With RPBE//rev-vdW-DF2, we obtain for CCHCHCHCHC adsorbed on Ir(111) precovered with 5.8 O per nm² (1.03 nm² cell) (remark: the same calculation in rev-vdW-DF2 missed its lab check on clean surfaces) an E_f (vs. CH4(g), H2(g)) of 8.26 eV and a change in E_ads with respect to the pristine surface (positive = less strongly bound) of 0.76 eV.

With r2SCAN+rVV10//rev-vdW-DF2, we obtain for CH2CHC adsorbed on the N/Ti termination of TiN(100) (remark: the same calculation in rev-vdW-DF2 missed its lab check) an E_f (vs. CH4(g), H2(g)) of 4.70 eV.

Calculations on CH2CHCHC on Si-terminated C54-TiSi2(111) with optB88-vdW//rev-vdW-DF2 (remark: the same calculation in rev-vdW-DF2 missed its lab check; the surface itself rearranges) yield an E_f (vs. CH4(g), H2(g)) of 4.19 eV.

With DFT (r2SCAN), we obtain for O_i near the SiO2/Si3N4 interface (1.9 Å into the amorphous SiO2 from interface 1, bonded to 2 Si at charge +2, bonded to 2 Si at charge -2, Fermi level at the VBM of amorphous Si3N4, against O2 molecules) (remark: one site in one model; includes a wider rearrangement of the stack; the defect moves or rebonds away from this site; not converged with the cell's size; not checked against measurements) a formation energy of the +2 charge state of -0.87 eV and a formation energy of the +1 charge state of -1.23 eV.

Calculations on interstitial Cl in non-crystalline In-Zn oxide of metal ratio In:Zn = 5:1 (at a site where it rests at charge -1 as a chloride ion, with Cl bonded to In at 2.48 Å, Zn at 2.78 Å, In at 2.83 Å, Fermi level at the conduction band minimum, against ½Cl2) with hybrid DFT (HSE06) (remark: a learned potential made the glass; not checked against measurements; one site in one model) yield an energy required to form the defect in charge state -1 of -1.09 eV.

Calculations on surface-bound O atom on Si-terminated NiSi2(111) with RPBE//rev-vdW-DF2 (remark: the same calculation in rev-vdW-DF2 missed its lab check) yield an E_f (vs. H2O(g), H2(g)) of 0.11 eV.

Calculations on Rh(C2H4)2Cp adsorbed on Rh(111) precovered with 12.7 H per nm² (1.57 nm² cell) with optB88-vdW//rev-vdW-DF2 (remark: the same calculation in rev-vdW-DF2 missed its lab check on clean surfaces) yield a formation energy (against Rh(C2H4)2Cp(g)) of -1.10 eV and a change in E_ads with respect to the pristine surface (positive = less strongly bound) of 0.28 eV.

With rev-vdW-DF2, we obtain for atomic H adsorbed on Mo(110) precovered with 8.0 N per nm² (1.12 nm² cell) (remark: this method missed its lab check on clean surfaces) a formation energy referenced to gas-phase H2 of -0.31 eV and a change in E_ads with respect to the pristine surface (positive = less strongly bound) of 0.39 eV.